Computed values

When K₂ZrF₄Br₂ (space group I4/mmm, No. 139) is calculated with DFT-PBEsol (remark: doubtful), the directionally averaged hole effective mass (harmonic mean) is 0.815 m_0.
We ran PET-OMat-S (machine-learned potential) on Fe₃Co₄Pd (space group Pm, No. 6) and found that its arithmetic mean of the Voigt and Reuss shear moduli is 61.88 GPa, its VRH-averaged elastic modulus E is 166.5 GPa, its Poisson's ratio (Voigt–Reuss–Hill average) is 0.345, its polycrystalline longitudinal sound velocity is 5.437 km/s, its polycrystalline transverse sound velocity is 2.642 km/s and its Debye characteristic temperature from elastic data is 386.7 K.
We ran DFT (LDA) on TlTe₂ (space group C2/m, No. 12) and found that its density of states within about 0.2 eV of the Fermi energy is 0.169 states/eV per atom.
When V5W2 (space group I4/mmm) is calculated with PET-OMat-S (machine-learned potential), the elastic stiffness coefficient c44 is 10.59 GPa and the Poisson's ratio (Voigt–Reuss–Hill average) is 0.428.
When Rb₂LiCdF₆ (space group Fm3̄m, No. 225) (+0.5% biaxial strain in the (001) plane) is calculated with optB88-vdW, the V/N is 15.3 Å3/atom.
We ran DFT-PBEsol on lead zirconate (space group Amm2, No. 38) and found that its median optical transition energy is 6.179 eV.
We ran SCAN+rVV10 on Ni₂PdCuSn₄ (space group P3̄m1, No. 164) and found that its density of states within about 0.2 eV of the Fermi energy is 0.473 states/eV per atom.
When RhTeBr (space group P3m1) is calculated with DFT-HSE06, the effective mass of electrons is 0.84 m_0.
We ran r2SCAN+D4 on C2H6Zn (space group P21/c) (at 2 GPa) (remark: doubtful) and found that its directionally averaged hole effective mass (harmonic mean) is 1.841 m_0.
We ran HLE17 on carbon dioxide-I (+3% uniaxial strain along [110]) (remark: doubtful) and found that its directionally averaged hole effective mass (harmonic mean) is 6.641 m_0.
When CdSc₂S₄ (space group R3̄m, No. 166) is calculated with rSCAN (remark: doubtful), the directionally averaged hole effective mass (harmonic mean) is 0.975 m_0.
When TiNbCo₄ (space group F4̄3m, No. 216) is calculated with DFT-PBEsol, the density of states within about 0.2 eV of the Fermi energy is 1.511 states/eV per atom.